DFT results

crystal; symmetry; system; experimental value; method; remark; result
SrFeHgGa2; P4/mmm; -; -; DFT (r2SCAN); "not the ground state; doubtful"; "power reflection coefficient at 589 nm 49.45 %; n(589 nm) 4.478; imaginary part of the refractive index at 589 nm 2.329; n(193 nm) 1.048; imaginary part of the refractive index at 193 nm 1.977"
Ti4RuAu; P4/mmm; -; -; MS-PBEl; -; "power reflection coefficient at 589 nm 59.61 %; n(589 nm) 3.844; imaginary part of the refractive index at 589 nm 3.822; n(193 nm) 1.188; imaginary part of the refractive index at 193 nm 2.420"
In; I4/mmm; -; refractive index 1.38 (at 710 nm, 298 K); AM05; -; "power reflection coefficient at 589 nm 88.23 %; n(589 nm) 1.159; imaginary part of the refractive index at 589 nm 5.891; n(193 nm) 0.118; imaginary part of the refractive index at 193 nm 1.748"
PdPb; Pnma; -; -; DFT (PBEsol); -; "power reflection coefficient at 589 nm 63.78 %; n(589 nm) 2.445; imaginary part of the refractive index at 589 nm 3.890; n(193 nm) 1.032; imaginary part of the refractive index at 193 nm 1.901"
PbNbO3; Pm-3m; cell parameters taken from PbTiO3; -; DFT (r2SCAN); -; "power reflection coefficient at 589 nm 64.05 %; n(589 nm) 0.367; imaginary part of the refractive index at 589 nm 1.487; n(193 nm) 2.576; imaginary part of the refractive index at 193 nm 1.717"
Pt2Se3; Cmcm; -; -; r2SCAN+rVV10; -; "power reflection coefficient at 589 nm 36.87 %; n(193 nm) 1.575; imaginary part of the refractive index at 193 nm 1.706"
Ti4AgAl5; P4/mmm; uniaxial [001] strain of +1.6%; -; DFT (PBEsol); -; "power reflection coefficient at 589 nm 52.26 %; n(589 nm) 3.309; imaginary part of the refractive index at 589 nm 3.026; n(193 nm) 1.272; imaginary part of the refractive index at 193 nm 2.604"
VAg8; I4/mmm; on the lattice of VPt8; -; DFT (r2SCAN); -; "power reflection coefficient at 589 nm 73.20 %; n(589 nm) 1.858; imaginary part of the refractive index at 589 nm 4.424; n(193 nm) 1.137; imaginary part of the refractive index at 193 nm 1.694"
Zr3NbTi2Ge4; Amm2; -0.8% biaxial strain in the (100) plane; -; DFT (PBEsol); -; "power reflection coefficient at 589 nm 50.83 %; n(589 nm) 3.500; imaginary part of the refractive index at 589 nm 2.867; n(193 nm) 2.107; imaginary part of the refractive index at 193 nm 2.794"
Ti2SnN; P6_3/mmc; -; -; DFT (PBEsol); -; "power reflection coefficient at 589 nm 51.34 %; n(589 nm) 3.233; imaginary part of the refractive index at 589 nm 2.943; n(193 nm) 1.586; imaginary part of the refractive index at 193 nm 2.322"
Y4P3Bi; Pm-3m; external pressure of 2 GPa; -; MS2; -; "power reflection coefficient at 589 nm 36.46 %; n(589 nm) 3.126; imaginary part of the refractive index at 589 nm 1.630; n(193 nm) 1.690; imaginary part of the refractive index at 193 nm 2.034"
Hg3S2Se; P-4m2; -; -; DFT (r2SCAN); -; "power reflection coefficient at 589 nm 28.14 %; n(589 nm) 3.037; n(193 nm) 1.866; imaginary part of the refractive index at 193 nm 1.252"
Hf6GaSi; P-6m2; -; -; DFT (r2SCAN); -; "power reflection coefficient at 589 nm 50.56 %; n(589 nm) 3.133; imaginary part of the refractive index at 589 nm 2.876; n(193 nm) 1.709; imaginary part of the refractive index at 193 nm 2.464"
inverse perovskite Sc3InN; -; uniaxial [001] strain of +1.5%; -; DFT (r2SCAN); -; "power reflection coefficient at 589 nm 45.02 %; n(589 nm) 3.427; n(193 nm) 1.158; imaginary part of the refractive index at 193 nm 2.036"
ZrGa2-type TiAl2; -; sheared by +6.75% between the [001] and [010] axes; -; revTPSS; -; "power reflection coefficient at 589 nm 56.29 %; n(589 nm) 3.149; imaginary part of the refractive index at 589 nm 3.406; n(193 nm) 1.244; imaginary part of the refractive index at 193 nm 3.108"
HfV2WO10; P4; at 10 GPa; -; DFT (r2SCAN); doubtful: two programs disagree under PBEsol; "power reflection coefficient at 589 nm 21.43 %; imaginary part of the refractive index at 193 nm 1.101"
ordered SnS0.5Te0.5; R-3m; -; -; r2SCAN+rVV10; -; "power reflection coefficient at 589 nm 66.87 %; n(589 nm) 4.639; imaginary part of the refractive index at 589 nm 4.921; n(193 nm) 0.884; imaginary part of the refractive index at 193 nm 1.711"
Ta2B; I4/mcm; +1.5% biaxial strain in the (001) plane; -; DFT (PBEsol); -; "power reflection coefficient at 589 nm 48.63 %; n(589 nm) 3.734; imaginary part of the refractive index at 589 nm 2.581; n(193 nm) 2.484; imaginary part of the refractive index at 193 nm 2.108"
Nb3Ru; Pm-3n; -; -; MS2; -; "power reflection coefficient at 589 nm 68.36 %; n(589 nm) 4.084; imaginary part of the refractive index at 589 nm 5.077; n(193 nm) 1.228; imaginary part of the refractive index at 193 nm 2.959"
Au; Fm-3m; +1.5% biaxial strain in the (111) plane; unstrained Au (Fm-3m): refractive index 0.2 (at 600 nm, interference layer reflectometry); DFT (r2SCAN); doubtful: two programs disagree under PBEsol; "power reflection coefficient at 589 nm 73.21 %; n(589 nm) 0.675; imaginary part of the refractive index at 589 nm 2.698; n(193 nm) 1.698"
dimolybdenum nitride; I4_1/amd; uniaxial [110] strain of +1.6%; -; DFT (PBEsol); -; "power reflection coefficient at 589 nm 58.54 %; n(589 nm) 4.428; imaginary part of the refractive index at 589 nm 3.641; n(193 nm) 1.408; imaginary part of the refractive index at 193 nm 2.542"
Zr2TiPd2Ni2As4; Pm; -; -; DFT (r2SCAN); -; "power reflection coefficient at 589 nm 52.27 %; n(589 nm) 3.465; imaginary part of the refractive index at 589 nm 3.017; n(193 nm) 1.866; imaginary part of the refractive index at 193 nm 2.055"
WMn2Ge; P4/mmm; -; -; DFT (r2SCAN); -; "power reflection coefficient at 589 nm 62.64 %; n(193 nm) 1.599; imaginary part of the refractive index at 193 nm 3.006"
zinc ferrite; I4_1/amd; -; ZnFe2O4 (franklinite, Fd-3m): refractive index 2.36 (at 671 nm, approximate, Li light, natural mineral); DFT (PBEsol); -; "power reflection coefficient at 589 nm 16.01 %; n(589 nm) 2.250; imaginary part of the refractive index at 589 nm 0.392; n(193 nm) 1.132; imaginary part of the refractive index at 193 nm 1.035"